First-principles data

## Co5InRhNi (space group Pm)
HSE12s results
remark: doubtful: it includes the strain energy of another functional's geometry
enthalpy of mixing ΔH_mix from the R3m end members Co5In2Ni and Co5Rh2Ni: -136.1 meV/atom